DFT results

Q: What does r²SCAN+U give for Mn5O8 (C2/m) (gap: HSE06, wavelength: 193, thickness: 500)?
A: The calculated Kane energy parameter of the lowest vertical band-to-band transition is 0.22 eV.

Q: What does r²SCAN give for Be5Te3Se2 (I-4m2)?
A: The calculated Kane energy parameter of the lowest vertical band-to-band transition is 0.09 eV.

Q: What does r²SCAN give for SbTeI (C2/m)?
A: The calculated Kane energy parameter of the lowest vertical band-to-band transition is 1.23 eV.

Task: estimate the r²SCAN result for Mg4Te3Se (Pmn21) (gap: G0W0, wavelength: 589, thickness: 30).
Answer: calculated Kane energy parameter of the lowest vertical band-to-band transition 7.51 eV

Q: What does r²SCAN+rVV10 give for chalcopyrite CuAlS2?
A: The calculated Kane energy parameter of the lowest vertical band-to-band transition is 0.00 eV.

Q: What does r²SCAN+U give for LiMnTiO4 (Imma) (gap: HSE06, wavelength: 589, thickness: 50)?
A: The calculated Kane energy parameter of the lowest vertical band-to-band transition is 0.00 eV.

Task: estimate the r²SCAN+U result for Tl2Cu3(SeO3)6 (P-1).
Answer: calculated Kane energy parameter of the lowest vertical band-to-band transition 0.31 eV, calculated absorption onset relative to the band gap 0.10 eV, birefringence at 589 nm 0.407 and optical constant n at 589 nm 2.36

Q: What does r²SCAN give for Zn2Ti3O8 (P63mc) (gap: HSE06, wavelength: 450, thickness: 500)?
A: The calculated Kane energy parameter of the lowest vertical band-to-band transition is 0.22 eV.